Calculated properties

- orthorhombic Li2In3Sn3 in Imm2, start: r²SCAN: G₀W₀@r²SCAN τ_e at 2 eV (G₀W₀) 12.2 fs, electron λ_inel (2 eV, G₀W₀) 7.1 nm, inelastic lifetime τ of 2 eV holes in the G0W0 approximation 3.5 fs, hole λ_inel (2 eV, G₀W₀) 2.1 nm, electron λ_inel (5 eV, G₀W₀) 2.2 nm
- Mo2Ru in I4/mmm, start: r²SCAN: G₀W₀@r²SCAN τ_e at 2 eV (G₀W₀) 4.6 fs, electron λ_inel (2 eV, G₀W₀) 1.7 nm, inelastic lifetime τ of 2 eV holes in the G0W0 approximation 7.4 fs, hole λ_inel (2 eV, G₀W₀) 3.7 nm, electron λ_inel (5 eV, G₀W₀) 1.5 nm
- cubic Y4ON3 in Pm-3m, start: r²SCAN: G₀W₀@r²SCAN τ_e at 2 eV (G₀W₀) 5.0 fs, electron λ_inel (2 eV, G₀W₀) 4.0 nm, inelastic lifetime τ of 2 eV holes in the G0W0 approximation 30.7 fs, hole λ_inel (2 eV, G₀W₀) 10.6 nm, electron λ_inel (5 eV, G₀W₀) 0.9 nm
- trigonal Au2Sn in P-3m1: G₀W₀@r²SCAN τ_e at 2 eV (G₀W₀) 12.0 fs, electron λ_inel (2 eV, G₀W₀) 18.3 nm, electron λ_inel (5 eV, G₀W₀) 3.8 nm, inelastic lifetime τ of 2 eV holes in the G0W0 approximation 12.0 fs, hole λ_inel (2 eV, G₀W₀) 14.7 nm
- rock-salt HgSe in Fm-3m: G₀W₀@r²SCAN τ_e at 2 eV (G₀W₀) 7.5 fs, electron λ_inel (2 eV, G₀W₀) 7.5 nm, electron λ_inel (5 eV, G₀W₀) 3.5 nm, inelastic lifetime τ of 2 eV holes in the G0W0 approximation 3.0 fs, hole λ_inel (2 eV, G₀W₀) 2.5 nm
- trigonal Rb2Ba6Pd in P-3m1, start: r²SCAN: G₀W₀@r²SCAN τ_e at 2 eV (G₀W₀) 2.3 fs, electron λ_inel (2 eV, G₀W₀) 0.4 nm, inelastic lifetime τ of 2 eV holes in the G0W0 approximation 1.6 fs, hole λ_inel (2 eV, G₀W₀) 0.5 nm, electron λ_inel (5 eV, G₀W₀) 0.2 nm
- rhombohedral Sn5Sb6 in R-3m, start: r²SCAN: G₀W₀@r²SCAN τ_e at 2 eV (G₀W₀) 12.9 fs, electron λ_inel (2 eV, G₀W₀) 15.7 nm, inelastic lifetime τ of 2 eV holes in the G0W0 approximation 7.4 fs, hole λ_inel (2 eV, G₀W₀) 6.0 nm, electron λ_inel (5 eV, G₀W₀) 2.6 nm
- cubic WRe2Al in Fm-3m: G₀W₀@r²SCAN τ_e at 2 eV (G₀W₀) 10.5 fs, electron λ_inel (2 eV, G₀W₀) 4.3 nm, electron λ_inel (5 eV, G₀W₀) 2.2 nm, inelastic lifetime τ of 2 eV holes in the G0W0 approximation 7.0 fs, hole λ_inel (2 eV, G₀W₀) 2.3 nm
- rhombohedral Ca2AsS in R-3m: G₀W₀@r²SCAN τ_e at 2 eV (G₀W₀) 17.1 fs, electron λ_inel (2 eV, G₀W₀) 8.4 nm, electron λ_inel (5 eV, G₀W₀) 1.5 nm, inelastic lifetime τ of 2 eV holes in the G0W0 approximation 2.2 fs, hole λ_inel (2 eV, G₀W₀) 0.5 nm
- hexagonal PtGaO2 in P63/mmc: G₀W₀@r²SCAN τ_e at 2 eV (G₀W₀) 14.1 fs, electron λ_inel (2 eV, G₀W₀) 8.0 nm, electron λ_inel (5 eV, G₀W₀) 2.2 nm, inelastic lifetime τ of 2 eV holes in the G0W0 approximation 2.7 fs, hole λ_inel (2 eV, G₀W₀) 1.2 nm
- monoclinic PtSe4 in P21/c: G₀W₀@r²SCAN τ_e at 2 eV (G₀W₀) 5.2 fs, electron λ_inel (2 eV, G₀W₀) 1.7 nm, electron λ_inel (5 eV, G₀W₀) 1.0 nm, inelastic lifetime τ of 2 eV holes in the G0W0 approximation 3.7 fs, hole λ_inel (2 eV, G₀W₀) 1.1 nm
- orthorhombic MgAlB4 in Immm: G₀W₀@r²SCAN τ_e at 2 eV (G₀W₀) 14.9 fs, electron λ_inel (2 eV, G₀W₀) 19.7 nm, electron λ_inel (5 eV, G₀W₀) 3.8 nm, inelastic lifetime τ of 2 eV holes in the G0W0 approximation 9.1 fs, hole λ_inel (2 eV, G₀W₀) 9.5 nm
- NaCu2Ga8 in I4/mmm, start: r²SCAN: G₀W₀@r²SCAN τ_e at 2 eV (G₀W₀) 12.3 fs, electron λ_inel (2 eV, G₀W₀) 10.9 nm, inelastic lifetime τ of 2 eV holes in the G0W0 approximation 10.9 fs, hole λ_inel (2 eV, G₀W₀) 7.9 nm, electron λ_inel (5 eV, G₀W₀) 3.1 nm
- rhombohedral Hg4Sn3 in R-3m, start: r²SCAN: G₀W₀@r²SCAN τ_e at 2 eV (G₀W₀) 9.6 fs, electron λ_inel (2 eV, G₀W₀) 10.9 nm, inelastic lifetime τ of 2 eV holes in the G0W0 approximation 9.1 fs, hole λ_inel (2 eV, G₀W₀) 8.8 nm, electron λ_inel (5 eV, G₀W₀) 3.4 nm
- hexagonal MgTaN2 in P63/mmc: G₀W₀@r²SCAN τ_e at 2 eV (G₀W₀) 1.0 fs, electron λ_inel (2 eV, G₀W₀) 0.5 nm, electron λ_inel (5 eV, G₀W₀) 0.6 nm, inelastic lifetime τ of 2 eV holes in the G0W0 approximation 5.8 fs, hole λ_inel (2 eV, G₀W₀) 1.5 nm
- cubic BC in Fm-3m: G₀W₀@r²SCAN τ_e at 2 eV (G₀W₀) 8.0 fs, electron λ_inel (2 eV, G₀W₀) 5.7 nm, electron λ_inel (5 eV, G₀W₀) 4.7 nm, inelastic lifetime τ of 2 eV holes in the G0W0 approximation 10.6 fs, hole λ_inel (2 eV, G₀W₀) 15.2 nm